Fe6Ga [R-3m] by r2SCAN meta-GGA → total magnetic moment per atom 2.17 μB per atom
TiMnS4 [P2/m] by r²SCAN+rVV10 → total magnetic moment per atom 0.00 μB per atom
NiMg30CuO32 [P4/mmm] by r²SCAN+U → total magnetic moment per atom 0.05 μB per atom
RhCo2Mo [Cmcm] by r2SCAN meta-GGA → total magnetic moment per atom 0.00 μB per atom
Ir3CoSr4O12 [P-1] by r²SCAN+U → total magnetic moment per atom 0.40 μB per atom
Ir2Gd5 [C2/c] by r2SCAN meta-GGA → total magnetic moment per atom 0.00 μB per atom
Co7Y3Si2 [R-3m] by r2SCAN meta-GGA → total magnetic moment per atom 0.00 μB per atom
Sn3FeZr5 [P6_3/mcm] by r2SCAN meta-GGA → total magnetic moment per atom 0.13 μB per atom
Co2NiO6 [Cmce] by r²SCAN+U+rVV10 → total magnetic moment per atom 0.00 μB per atom
Al2Pt9V [P4/mmm] by r2SCAN meta-GGA → total magnetic moment per atom 0.08 μB per atom
Zr2Co3Ge2 [R3m] by r2SCAN meta-GGA → total magnetic moment per atom 0.00 μB per atom
barium monoferrite (Fe2BaS4) [I4/m] by r2SCAN meta-GGA → total magnetic moment per atom 0.00 μB per atom